{"compound": "Nb", "space_group": "No. 2", "method": "r2SCAN", "resistivity times mean free path along worst axis [×10⁻¹⁶ Ω m²]": 19.4}